Compound  Space group  System  Functional  Result
Sr₂Zn₂As₃  C2/m, #12  C_As defect, 4i site, fractional coordinates 0.11, 0, 0.96, growth regime where this defect forms most readily  r2SCAN with HSE06 band edges  ΔE_f(q = 0) with the Fermi energy at the VBM 3.44 eV; ΔE_f(q = -1) with the Fermi energy at the VBM 3.46 eV
Ca₃MnBr₈  R3̄m, #166  -  HSE  calculated monolayer bandgap E_g 5.03 eV